DFT results

Task: estimate the rev-vdW-DF2 result for adsorbed CH3 on the Si-terminated (10-12) surface of NbSi2 at a preadsorbed Si coverage of 13.7 atoms nm⁻² (slab area 1.53 × 10⁻¹⁴ cm² per cell) (remark: this method missed its lab check on clean surfaces; the surface itself rearranges; the layer rearranges into a higher form than its reference, and a lower one may exist; the layer has a lower arrangement that the search missed).
Answer: E_ads (negative if bound) -2.82 eV and change in adsorbate binding energy from the clean surface (positive = weakened, negative = strengthened) -0.27 eV

Task: estimate the RPBE-D3//r²SCAN+rVV10 result for WF6 on clean tetragonal SrTiO3(001) with an outermost TiO2 layer (coverage 0.83 × 10¹⁴ cm⁻², molecular state) (remark: not checked against measurements; the real surface's reconstruction is left out; at best metastable, as a reacted form is lower in r2SCAN+rVV10).
Answer: adsorption energy E_ads (negative = exothermic) -1.64 eV

Q: What does rev-vdW-DF2 give for CH3 on EtCp-precovered Mo(110) (2.3 EtCp/nm²) (slab area 1.75 × 10⁻¹⁴ cm² per cell) (remark: this method missed its lab check on clean surfaces)?
A: The E_ads (negative if bound) is -2.51 eV.

Task: estimate the optB88-vdW//rev-vdW-DF2 result for the NH3 adsorbate on Ru(0001) with an existing adlayer of 1.9 C5H4Me per nm² (slab area 1.59 × 10⁻¹⁴ cm² per cell) (remark: the same calculation in rev-vdW-DF2 missed its lab check on clean surfaces).
Answer: E_ads (negative if bound) -0.85 eV

Task: estimate the rev-vdW-DF2 result for adsorbed NF3 on bare Cu(100) (coverage 0.99 × 10¹⁴ cm⁻², molecular state) (remark: the same calculation in r2SCAN+rVV10 missed its lab check; at best metastable, as a reacted form is lower in r2SCAN+rVV10).
Answer: adsorption energy E_ads (negative = exothermic) -0.15 eV

Task: estimate the optB88-vdW//rev-vdW-DF2 result for Ni(iPr-dad)2 adsorbed on Al-terminated Ni2Al3(10-11) (iPr-dad: 1,4-diisopropyl-1,4-diazabutadiene) (remark: the same calculation in rev-vdW-DF2 missed its lab check).
Answer: E_ads (negative if bound) -2.77 eV and ΔE_form (ref. Ni(s), CH4(g), NH3(g), H2(g)) 12.64 eV

Task: estimate the vdW-DF2 result for CF4 adsorbed on bare Pd(111) (coverage 0.95 per nm², intact) (remark: the same calculation in r2SCAN+rVV10 missed its lab check).
Answer: adsorption energy E_ads (negative = exothermic) -0.18 eV

Task: estimate the ωB97M-V//r²SCAN+rVV10 result for MoCl5 adsorbed on fluorinated monoclinic HfO2(001), with 7.6 bridging F per nm² (coverage 0.95 per nm², intact) (remark: not checked against measurements; one of several forms of this termination; the surface is metastable, as it has a lower form).
Answer: adsorption energy E_ads (negative = exothermic) -1.99 eV

Q: What does rev-vdW-DF2//r²SCAN+rVV10 give for EtCOOH adsorbed on bare monoclinic ZrO2(-111) (coverage 0.75 × 10¹⁴ cm⁻², molecular state) (remark: at best metastable, as a reacted form is lower in r2SCAN+rVV10; a bond of the surface opens)?
A: The adsorption energy E_ads (negative = exothermic) is -1.59 eV.

Task: estimate the RPBE//rev-vdW-DF2 result for SiH3Cl* on Si-terminated CoSi2(111) precovered by CH2CHCH2* at 6.3 nm⁻² (slab area 1.12 × 10⁻¹⁴ cm² per cell) (remark: the same calculation in rev-vdW-DF2 missed its lab check on clean surfaces; the surface itself rearranges; the search may have missed a lower arrangement of the layer).
Answer: E_ads (negative if bound) 0.14 eV and change in adsorbate binding energy from the clean surface (positive = weakened, negative = strengthened) 0.00 eV

Q: What does ωB97M-V//r²SCAN+rVV10 give for trisilylamine adsorbed on Si(100)-(2×1), with one F on each dimer atom (coverage 0.85 × 10¹⁴ cm⁻², molecular state) (remark: not checked against measurements; at best metastable, as a reacted form is lower in r2SCAN+rVV10)?
A: The adsorption energy E_ads (negative = exothermic) is -0.60 eV.

Q: What does optB88-vdW//rev-vdW-DF2 give for Co(acac)2 adsorbed on Co/Si-terminated CoSi(100) precovered with 3.8 I per nm² (1.56 nm² cell, acac: acetylacetonate) (remark: the same calculation in rev-vdW-DF2 missed its lab check on clean surfaces; a pose with a barely broken bond is lower; an adsorbed state may be short-lived; the search may have missed a lower arrangement of the layer)?
A: The E_ads (negative if bound) is -2.30 eV and the change in adsorbate binding energy from the clean surface (positive = weakened, negative = strengthened) is 0.73 eV.

Q: What does optB88-vdW//rev-vdW-DF2 give for RuCl4 on Al/Ru-terminated RuAl(110) (remark: the same calculation in rev-vdW-DF2 missed its lab check)?
A: The E_ads (negative if bound) is -5.86 eV and the formation energy E_f with respect to solid ruthenium and gaseous HCl and H2 is -4.22 eV.

Q: What does rev-vdW-DF2//r²SCAN+rVV10 give for Hf(NMe2)4 adsorbed on GaAs(110), with one OH on each top Ga and one H on each top As (coverage 0.74 × 10¹⁴ cm⁻², molecular state) (remark: not checked against measurements; the surface is metastable, as it has a lower form; at best metastable, as a reacted form is lower in r2SCAN+rVV10; a bond of the surface opens)?
A: The adsorption energy E_ads (negative = exothermic) is -1.61 eV.

Q: What does rev-vdW-DF2 give for Mo(C6H6)2 adsorbed on Si-terminated tetragonal MoSi2(112) precovered with 19.4 Mo per nm² (1.65 nm² cell) (remark: this method missed its lab check on clean surfaces; the surface itself rearranges; an adsorbed state may be short-lived)?
A: The E_ads (negative if bound) is -6.56 eV.

Task: estimate the optB88-vdW//rev-vdW-DF2 result for N2 adsorbed on Rh(100) (remark: the same calculation in rev-vdW-DF2 missed its lab check).
Answer: E_ads (negative if bound) -0.65 eV and formation energy referenced to gas-phase NH3 and H2 0.90 eV